wurtzite AlN with Lu on 8.33% of the cation sites, (0001) film at +3% biaxial strain, one quasi-random Al44Lu4N48 cell by r2SCAN (remark: not checked against measurements) -> ε11^S (static, ⊥ c) 8.81, clamped static relative permittivity along the c axis 10.83
aqueous [TaF4(OH)2]⁻ ion, S = 0 state in an octahedral environment by B3LYP-D4/C-PCM with no outer waters -> r(O–H) for the most positive H 0.968 angstrom, zero-point energy 83.9 kJ/mol, Ta coordination number 6
reduced-density amorphous InGaZnO4 (ρ = 4.75 g cm⁻³), O atom (of a hydroxyl; neighbours Zn at 2.08 Å (which has 4 O), Zn at 2.13 Å (4 O), In at 2.17 Å (5 O); H at 0.971 Å; 0.97 Å from the defect) at interstitial H (charge -1; as a hydroxyl; nearest metals Zn at 2.5 Å, In at 2.6 Å, Zn at 2.6 Å, In at 3.0 Å and Zn at 3.0 Å) by HSE06 ΔSCF on r2SCAN geometries (remark: a learned potential made the glass; it may ionize in a larger cell; metals trap two of the electrons, and in HSE06 such forms are almost never as stable as charge +1; without the cell's charged background, about 0.2 eV higher per unit of positive charge) -> XPS chemical shift ΔEb of the O 1s level relative to its mean in the defect-free film 1.67 eV
ferroelectric orthorhombic (Pca2_1) HfO2(001) sandwiched between short-circuited Si-terminated NiSi2(001) electrodes, 8-cation-layer film, CaF2-type NiSi2 electrodes strained to the film's lattice, monodomain, sharp interfaces, polarization referenced to the cubic fluorite phase by PBEsol on r2SCAN+rVV10 geometries (remark: the same calculation in r2SCAN+rVV10 missed its lab check; the electrode is strained by up to 6.7%; an electrode reconstructed; includes any change in the interface's bonding) -> n-type Schottky barrier for P away from the electrode relative to P toward it 0.18 eV
bare (110) face of tungsten, HfCl4 adsorbed on a full inhibitor layer of butanoic acid (bound by nPrCOOH → C4H7O* + O* + ½ H2; 4.0 per nm²), slab cell with a surface area of 1.48 nm² by transition-state theory on r2SCAN+rVV10 (remark: not checked against measurements; with estimated vibrations) -> Arrhenius desorption activation energy of the intact molecule at 250 °C 1.26 eV, log10 of the pre-exponential factor for molecular desorption in s⁻¹ at 250 °C 17.8, log10(k_des/s⁻¹) for molecular desorption at 150 °C 2.8, log10(k_des/s⁻¹) for molecular desorption at 250 °C 5.7, log10(k_des/s⁻¹) for molecular desorption at 350 °C 7.6
tungsten carbide (space group P-6m2, #187), vacancy-assisted Li migration, W-site species + V_W pair, chemical-potential range cut off by elemental precipitation or spontaneous vacancies, stability against other compounds not imposed by r2SCAN (remark: this method missed its lab check; diffusion in real samples may be far faster) -> Ea for diffusion, equilibrium cv, W-rich 8.82 eV, Ea for diffusion, equilibrium cv, C-rich 8.36 eV
5-atom Ta cluster on clean Si(100), p(2×2) asymmetric-dimer reconstruction by r2SCAN+rVV10 (remark: this method missed its lab check; reactions weren't searched for, so a lower one may exist) -> relative energy of the surface-bond-cleaving geometry versus the lowest-lying intact geometry -1.32 eV
single Hf-for-Si substitution in the terminating Si plane of TaSi2(10-12) by r2SCAN+rVV10 on rescaled rev-vdW-DF2 geometries (remark: the same calculation in rev-vdW-DF2 missed its lab check on pure metals) -> E_f(Hf_Si) with respect to solid Hf and Si 1.29 eV, impurity segregation energy, E(this site) − E(same site type 4.2 Å deep) -0.31 eV
ordered In0.125Al0.875N (space group Cm, #8), Y-on-In substitution (Y_In), ordered alloy, chemical potentials referenced to the elemental phases by rev-vdW-DF2 with HSE06 band edges (remark: not checked against measurements) -> formation energy with the Fermi level at midgap -2.11 eV, defect charge state q (EF at midgap) 0.00 e
SnS-structured monolayer GeSe, structure relaxed starting from a polar configuration by HSE06 on r2SCAN+rVV10 geometries (remark: not checked against measurements) -> 2D polarization (in-plane) 489 pC/m, effective charge per metal atom averaged over the polar displacement 4.6 e
unmodified TiN (100) surface, ordered monolayer of the amine C18H39N (R-NH2 → RNH2*, R = octadecyl), 4.48 molecules/nm², 2 per cell by rev-vdW-DF2 (remark: this kind of calculation missed its lab check; such changes were mostly too negative) -> change in work function after coating (Δφ) -1.65 eV
β-Ga2O3 (C2/m) with Hf on 2.5% of the Ga sites (9.5×10²⁰ cm⁻³), periodic array of neutral dopants, site beside 6 O, at the undoped r2SCAN lattice, no spin-orbit coupling by HSE06 on r2SCAN geometries (remark: not checked against measurements) -> carrier group velocity at the Fermi surface divided by that of the pristine host band, corrected for the array's zone folding 1.01, spectral weight of the unfolded band at the Fermi surface 98 %, Hf character of the band at the Fermi surface 0.8 %, host band weight on the substitution site before doping (at the Fermi surface) 1.3 %
perovskite BaTiO3 with 2 Ga for Ti and 1 O vacancy in 8 formula units, lowest arrangement found, stress-free, space group P4mm by HSE06 on r2SCAN+rVV10 geometries (remark: not checked against measurements) -> calculated energy band gap 3.69 eV
single gas-phase pair of neutral Mn and Nb atoms, lowest electronic state found, interaction energy divided by the bare nuclear Coulomb repulsion by scalar-relativistic r2SCAN (remark: not checked against measurements) -> Coulomb screening factor for atoms 0.6 Å apart 0.0383, Coulomb screening factor for atoms 0.7 Å apart 0.0249, Coulomb screening factor for atoms 0.8 Å apart 0.0157, Coulomb screening factor for atoms 0.9 Å apart 0.00993, Coulomb screening factor for atoms 1 Å apart 0.00632, Coulomb screening factor for atoms 1.1 Å apart 0.00396
amorphous Ga-Zn mixed oxide with a molar Ga-to-Zn ratio of 5:1, Ga atom (bonded to 4 O; 2.99 Å from the defect) at interstitial H (charge -1; as H on metal; nearest metals Ga at 1.6 Å, Ga at 2.1 Å, Ga at 3.0 Å, Ga at 3.1 Å and Zn at 3.3 Å) by HSE06 on r2SCAN geometries (remark: such values missed their lab check; a learned potential made the glass; usually not the lowest form at this charge; includes a lasting rearrangement of the glass) -> nuclear quadrupole coupling constant C_Q of ⁷¹Ga 15.1 MHz
dissociation of InCl2(NC4H8)⁻ into InCl(NC4H8)⁻ and Cl in the gas phase, ligand: pyrrolidino by ωB97M-V//ωB97X-D3(BJ) (remark: not checked against measurements) -> D(0 K) 3.02 eV
amorphous SiO2 with a surface Si-CH3 density of 4.1 nm⁻², etch step (*O)2Si(CH3)2 + HF(g) + HF(g) → (*O)2SiF(CH3) + CH4(g) + HF(g) (HF replacing CH3, with a second HF as the proton's relay), cleavage of the 1.85 Å bond of the Si initially coordinated by O at 1.64 and 1.65 Å and C at 1.84 and 1.85 Å, cell area 1.45 nm² by HSE06-D3(BJ)//r2SCAN+rVV10 (remark: not checked against measurements; one patch of a glass that a learned potential made; one site of one small amorphous model) -> coadsorption energy E_coads of both reactant molecules (negative = bound) -0.84 eV, E(separated products) − E(separated reactants) at the best site found -2.18 eV
α-aluminum oxide (space group R-3c, #167), Ti at an interstitial site (Ti_i) by DD-RSH-CAM (remark: a lower state may be missing; less sure for a partly filled d or f shell; the host's gap may be too wide; this method missed its lab check) -> charge-state transition level (+/2+) referenced to the VBM 7.25 eV, charge-state transition level (+/2+) under the CBM 2.73 eV, charge-state transition level (0/+) referenced to the VBM 8.50 eV, charge-state transition level (0/+) under the CBM 1.48 eV
reaction of adsorbed Zn(C2H5)2 with adsorbed MoF6 to form adsorbed Zn(C2H5)2F and MoF5 on Mo(110) by optB88-vdW//rev-vdW-DF2 (remark: this method puts whole depositions too far uphill; an adsorbed state has a lower form, perhaps behind a barrier; a bond is so stretched that an adsorbate may be little more than its pieces) -> reaction energy at infinite separation of the adsorbed species -1.57 eV
amorphous Ga2O3 (a-Ga2O3), O atom (bonded to 3 Ga; 2.39 Å from the defect) at interstitial H (charge -1; as H on metal; nearest metals Ga at 1.6 Å, Ga at 1.9 Å, Ga at 2.8 Å, Ga at 2.9 Å and Ga at 2.9 Å) by HSE06 on r2SCAN geometries (remark: such values missed their lab check; a learned potential made the glass; usually not the lowest form at this charge) -> NQCC C_Q for ¹⁷O 6.21 MHz
the gas-phase reaction Ta(NEt)(OiPr)3 → Ta(NEt)(OH)(OiPr)2 + propene by PBE0-D3(BJ) (remark: not checked against measurements) -> enthalpy of activation at 298 K (one step) 247.9 kJ/mol, one-step entropy change on activation at 298 K and 1 bar 11 J/(mol K)
shorted FeCAP made of (001)-oriented Pca21 HfO2 and Ir(111) electrodes, MFM stack with abrupt interfaces, single-domain FE of 8 cation layers, FCC iridium strained to the FE lattice, P counted from nonpolar cubic fluorite by TASK on r2SCAN+rVV10 geometries (remark: the same calculation in r2SCAN+rVV10 missed its lab check; the electrode is strained by up to 6.4%; includes any change in the interface's bonding) -> n-type Schottky barrier for P away from the electrode relative to P toward it -0.09 eV
amorphous oxide with a metal composition of In:Ga:Zn = 3:2:1, In atom (bonded to 4 O; to 5 O without the defect; 2.61 Å from the defect) at an O vacancy holding one H (charge +1; as H on metal; the missing O was bonded to 2 In and 1 Zn; nearest metals In at 1.9 Å, Zn at 2.3 Å, In at 2.6 Å, Ga at 2.9 Å and Ga at 3.3 Å) by HSE06 on r2SCAN geometries (remark: such values missed their lab check, which had only other elements; a learned potential made the glass; includes a lasting rearrangement of the glass) -> C_Q(¹¹⁵In) 208 MHz
gaseous Zr(O)H, name: hydridooxozirconium by PBE0-D3(BJ)//ωB97X-D3(BJ) (remark: not checked against measurements) -> vertical ionization energy 7.12 eV, adiabatic ionization potential 7.05 eV, EA_v 1.02 eV, adiabatic electron affinity 1.13 eV, anion VDE 1.17 eV
H3O⁺-assisted Si–O bond scission by HF in the titanium silicate cluster Si(OH)3-OTi(OH)3 in water, associative reaction path, 1 M etchant as a preformed complex, 3 added explicit waters by ωB97M-V/SMD//B3LYP-D4 (remark: this method missed its lab check; includes the metal's uptake of water; the metal may hold too few waters; forms with a further bridge, which can be much lower, were left out) -> ΔEel(separated reactants → reactant complex) -69.6 kJ/mol, electronic energy of TS1 (Si–F bond formation) relative to the isolated reactants -36.1 kJ/mol, electronic energy of formation of the first intermediate (adduct) from the isolated reactants -72.9 kJ/mol, electronic energy of the second transition state (hydrogen transfer) with respect to the isolated reactants -59.2 kJ/mol, electronic energy ΔE of intermediate 2 (adduct) referenced to the free reactants -76.0 kJ/mol, electronic energy of the third transition state (hydrogen transfer) with respect to the separated reactants -28.6 kJ/mol
vacancy-compensated B-doped Pca2₁ Hf0.5Zr0.5O2, B on 12.5% of cation sites and vacancies on 3.12% of O sites, σ = 0, Hf14Zr14B4O62 SQS (one configuration), homogeneous P reversal through P4_2/nmc by LDA (remark: not checked against measurements; the tetragonal structure is no minimum here, so the path may pass by others) -> switching barrier Eb 93.9 meV per formula unit, energy difference between the reversed and initial states at fixed dopant positions 14.1 meV per formula unit, half of the polarisation reversal 2P_s along the c-axis 41.7 μC/cm2
an isolated pair of neutral Ni and As atoms, lowest electronic state found, spin-unrestricted by scalar-relativistic PBE0 (remark: unlike r2SCAN's) -> number of excess majority-spin electrons at a distance of 0.45 Å 1, number of excess majority-spin electrons at a distance of 1.4 Å 3, number of excess majority-spin electrons at a distance of 1.8 Å 3
Co at the coincidence boundary between Ru (0001) and hexagonal wurtzite AlN (000-1) terminated by N, Γ = 1/0.76 atoms/nm², 4:3 interface supercell, twisted by 30°, AlN lattice strained 0.5% and 0.5% by r2SCAN (remark: this method missed its lab check; an idealized interface, with no sites tried inside the AlN) -> change in ideal work of separation per segregant atom, Rice-Wang thermodynamic model, segregant on the Ru fracture surface (negative if embrittling) -0.04 eV, ΔW_sep per unit area, solute staying with the Ru slab on separation -0.01 J m-2
the reaction Al(CH3CH(CH2)CH3)3Br* → Al(CH3CH(CH2)CH3)2Br* + CH3CH(CH2)CH3* on Al-terminated Al3Ti(110) by RPBE//rev-vdW-DF2 (remark: only an estimate, as no saddle converged) -> Ea from the adsorbed reactant 0.64 eV
amorphous In2O3 (a-In2O3), metal with the most spin at an O vacancy (charge +1) by HSE06 on r2SCAN geometries (remark: not checked against measurements; a learned potential made the glass; this method's Ga and In couplings were 30 to 70% too small in two measured radicals; the isotropic part lacks core polarization; such forms are almost never the stable ones; most sites may ionize in a larger cell) -> isotropic ¹¹⁵In hyperfine coupling (mean over 6 sites where that is In) 2656 MHz, A_iso(¹¹⁵In) (min. of 6 sites where that metal is In) 1871 MHz, isotropic hyperfine coupling constant (hfcc) of indium-115, maximum for the 6 sites in which that atom is indium 3754 MHz, scatter (1σ) of the isotropic ¹¹⁵In hyperfine coupling (over 6 sites where that is In) 810 MHz
electron-induced dipolar dissociation of gaseous BiOCl into Cl⁻ and BiO⁺ by PBE0-D3(BJ)//ωB97X-D3(BJ) (remark: not checked against measurements) -> thermochemical threshold at 0 K 7.67 eV
free-standing (010) slab of antipolar orthorhombic (Pbca) ZrO2 with 6 cation layers, indexed using lattice parameters 10.1, 5.3 and 5.1 Å, applied biaxial strain of +3%, nothing adsorbed by r2SCAN+rVV10 (remark: not checked against measurements) -> energy of the equally strained parent crystal relative to the unstrained bulk monoclinic (P21/c) phase 96.1 meV per cation